Calculations on Bi3Ga4Sb in P-43m, no. 215 with LDA yield a calculated bandgap energy of 0.0 eV.
Calculations on AgPd4Sr in F-43m, no. 216 with optB86b-vdW yield an electronic density of states near the Fermi level (within about 0.4 eV) of 0.619 states/eV per atom.
Calculations on ordered GeSe0.5Te0.5 in Pmc2_1, no. 26 with LDA yield a me* of 0.20 mₑ.
Calculations on AuMgPdZn (110) in F-43m, no. 216 (film thickness 13.3 Å) with PBEsol yield an electronic density of states near the Fermi level (within about 0.2 eV) of 0.397 states/eV per atom.
With MGGAC, we obtain for ordered In0.8Al0.2P (100) in I-4m2, no. 119 (film thickness 6.1 Å) a CBM depth below vacuum of 4.7 eV.
Calculations on Ni5Pd2Pt2 (100) in C2/m, no. 12 (film thickness 10.4 Å) with optPBE-vdW yield an electronic density of states near the Fermi level (within about 0.2 eV) of 1.660 states/eV per atom, a spin polarisation in the vicinity of the Fermi level of -64.93 % and a maximum spin magnetic moment on a single atom of 0.823 μ_B.
Calculations on Co6Cu (001) in C2/m, no. 12 (film thickness 14.7 Å) with PBEsol yield a mean NN distance of 2.393 Å, a height difference between the highest and lowest nuclei in the film of 13.34 Å and a minimum distance between any two atoms of 2.340 Å.
Calculations on MoO4Zr (100) in Cmmm, no. 65 (film thickness 10.0 Å) with HSE06 yield a work function Φ of 5.1 eV.
Calculations on Co2NiPd2Si10 in Immm, no. 71 with PET-OMat-S (machine-learned potential) yield a mean atomic volume of 14 Å^3/atom.
With PBEsol, we obtain for As5BGa2In2 (11-20) in R3m, no. 160 (film thickness 4.0 Å) a calculated direct gap Eg,dir of 1.562 eV.
Calculations on Sb substituting for Sn in Zr5Sn3P in P63/mcm (1 in 12) with PET-OMat-S (machine-learned potential) yield a ΔE_sub of -0.3 eV.
Calculations on the point defect Pt_Ta (site 1 of 2) in 6R-Se2Ta (on 1 of 8 sublattice sites) with HSE06+D3(BJ) (remark: doubtful: it includes the strain energy of another functional's geometry) yield a ΔE_sub of 2.1 eV.
Calculations on CuIO6Sr (11-20) in P312, no. 149 (film thickness 5.1 Å) with PBEsol yield a CBM depth below vacuum of 5.5 eV.
Calculations on the point defect H_O (next to 1 Cu and 2 Mo) in CuMoO4-III (x_H = 6.25%) with HSE06 (remark: not the ground state) yield a calculated HOMO-LUMO gap of 1.123 eV, a net spin magnetic moment per cell of 3 μ_B and a maximum spin magnetic moment on a single atom of 0.771 μ_B.
Calculations on the point defect In_Al (site 2 of 2) in Al4As7Ga4P in R3, no. 146 (on 1 of 8 sublattice sites) with r2SCAN yield a calculated largest spacing between adjacent energy levels near the Fermi level of 0.283 eV and a calculated HOMO-LUMO gap of 0.283 eV.
Calculations on a neutral Cr interstitial in AgCrTiS4 in P2/m (28-atom cell) with PBEsol (remark: doubtful: the moment doesn't fit the electron count, so bands are partly filled on this k-mesh) yield a calculated HOMO-LUMO gap of 0.000 eV.
Calculations on Ni6SbTe2 (100) in I4mm, no. 107 (film thickness 7.5 Å) with BEEF-vdW yield a work function Φ of 4.7 eV.
Calculations on the (010) surface of ZrNbSi in Pnma (3.6 Å film) with PET-OMAD-S (machine-learned potential) yield a specific surface energy of 2.3 J m-2.
Calculations on the point defect O_i[0] in Cu8Pt in I4/mmm, no. 139 (27-atom simulation cell) with r2SCAN yield an electronic density of states near the Fermi level (within about 0.4 eV) of 0.299 states/eV per atom.
Calculations on Co5NbSc4 (110) in P4/mmm, no. 123 (film thickness 8.7 Å) with r2SCAN yield a mean NN distance of 2.596 Å, a height difference between the highest and lowest nuclei in the film of 6.805 Å and a minimum distance between any two atoms of 2.409 Å.
Calculations on Te substituting for Sb (next to 4 Ga) in Ga3AlSb4 in Amm2 (1 in 16) with r2SCAN (remark: doubtful) yield a ΔE_sub of 0.5 eV.
With HSE06, we obtain for AlGa3In4Sb8 in Cm, no. 8 a calculated largest spacing between adjacent energy levels near the Fermi level of 0.286 eV and a calculated HOMO-LUMO gap of 0.286 eV.
Calculations on the point defect Nb_Se in NiO4Se in Cmcm, no. 63 (on 1 of 6 sublattice sites) with PBEsol+U yield a net spin magnetic moment per cell of 11 μ_B and a maximum spin magnetic moment on a single atom of 1.744 μ_B.
Calculations on BaIrNiZn in R3m, no. 160 with PBEsol yield a mean atomic volume of 21 Å^3/atom.